{"formula": "one Mo atom on free-standing monolayer 1H-WS2 with O in place of one S of the upper face", "case": "where it lands from above, in a periodic sheet of 81 atoms", "xc": "HSE06+rVV10 on r²SCAN+rVV10 geometries", "top filled electronic level, measured from the vacuum level on the side where the atom sits [eV]": -5.15, "LUMO energy relative to the vacuum level on the atom's side [eV]": -3.60}
{"formula": "lone tantalum atom on a free-standing one-layer 1T-PtSe2 membrane with two Se vacancies, one in each face and as near each other as possible", "case": "as-landed position, N_sheet = 46 with PBC", "xc": "HSE06+rVV10 on r²SCAN+rVV10 geometries", "top filled electronic level, measured from the vacuum level on the side where the atom sits [eV]": -5.51, "LUMO energy relative to the vacuum level on the atom's side [eV]": -4.70}
{"formula": "one Pd adatom on free-standing monolayer 1H-MoS2 with one Mo replaced by Re", "case": "as-landed position, N_sheet = 81 with PBC", "xc": "r²SCAN+rVV10", "remark": "the spin state depends on the k-mesh", "top filled electronic level, measured from the vacuum level on the side where the atom sits [eV]": -4.41, "LUMO energy relative to the vacuum level on the atom's side [eV]": -4.23}
{"formula": "one Nb atom on free-standing pristine hexagonal bilayer SiO2", "case": "where it lands, in a periodic sheet of 84 atoms", "xc": "HSE06+rVV10 on r²SCAN+rVV10 geometries", "top filled electronic level, measured from the vacuum level on the side where the atom sits [eV]": -3.92, "LUMO energy relative to the vacuum level on the atom's side [eV]": -2.51}
{"formula": "single V atom on freestanding pristine monolayer InSe", "case": "as-landed position, N_sheet = 64 with PBC", "xc": "HSE06+rVV10 on r²SCAN+rVV10 geometries", "remark": "the spin state depends on the k-mesh", "top filled electronic level, measured from the vacuum level on the side where the atom sits [eV]": -4.06, "LUMO energy relative to the vacuum level on the atom's side [eV]": -3.85}
{"formula": "single Sr atom on free-standing ML 1H-WS2 with one empty S column", "case": "as-landed position, N_sheet = 79 with PBC", "xc": "HSE06+rVV10 on r²SCAN+rVV10 geometries", "top filled electronic level, measured from the vacuum level on the side where the atom sits [eV]": -4.49, "LUMO energy relative to the vacuum level on the atom's side [eV]": -3.21}
{"formula": "single Bi atom on suspended single-layer 1H-MoS2 with one V_S in the top face", "case": "at the site where it settles coming from above, 80 atoms per repeat unit of the sheet", "xc": "r²SCAN+rVV10", "top filled electronic level, measured from the vacuum level on the side where the atom sits [eV]": -5.74, "LUMO energy relative to the vacuum level on the atom's side [eV]": -5.43}
{"formula": "one Rh atom on a free-standing 1H-MoS2 sheet with a MoS3 vacancy complex cut from the top side, three S neighbours of the missing Mo being absent", "case": "at the site where it settles coming from above, 77 atoms per repeat unit of the sheet", "xc": "r²SCAN+rVV10", "top filled electronic level, measured from the vacuum level on the side where the atom sits [eV]": -5.76, "LUMO energy relative to the vacuum level on the atom's side [eV]": -5.34}
{"formula": "one Re atom on free-standing pristine monolayer 1T-ZrS2", "case": "where it lands, in a periodic sheet of 48 atoms", "xc": "r²SCAN+rVV10", "top filled electronic level, measured from the vacuum level on the side where the atom sits [eV]": -5.49, "LUMO energy relative to the vacuum level on the atom's side [eV]": -5.21}
{"formula": "single Li atom on a suspended 1T-PtSe2 monolayer containing a single Pt vacancy", "case": "at the site where it settles coming from above, 47 atoms per repeat unit of the sheet", "xc": "r²SCAN+rVV10", "top filled electronic level, measured from the vacuum level on the side where the atom sits [eV]": -4.66, "LUMO energy relative to the vacuum level on the atom's side [eV]": -4.26}
{"formula": "single Ru atom on free-standing monolayer 1H-WSe2 with a single W vacancy", "case": "at the site where it settles coming from above, 80 atoms per repeat unit of the sheet", "xc": "r²SCAN+rVV10", "top filled electronic level, measured from the vacuum level on the side where the atom sits [eV]": -4.86, "LUMO energy relative to the vacuum level on the atom's side [eV]": -4.52}
{"formula": "one Bi atom on a free-standing 1H-MoSe2 sheet with a MoSe3 vacancy complex cut from the top side, three Se neighbours of the missing Mo being absent", "case": "at the site where it settles coming from above, 77 atoms per repeat unit of the sheet", "xc": "r²SCAN+rVV10", "top filled electronic level, measured from the vacuum level on the side where the atom sits [eV]": -5.17, "LUMO energy relative to the vacuum level on the atom's side [eV]": -4.68}